DFT results

* wurtzite Al0.75Sc0.25N:Be (12.5% of cation sites) with compensating N vacancies (4.17% of N sites), 0 GPa, Al30Sc12Be6N46 quasirandom supercell, single configuration: r2SCAN+rVV10 ECN of Al 3.9, mean interatomic distance from Al to its bonded neighbors 1.893 angstrom, ECN of Be 3.2, mean interatomic distance from Be to its bonded neighbors 1.736 angstrom, ECN of Sc 3.9, mean interatomic distance from Sc to its bonded neighbors 2.076 angstrom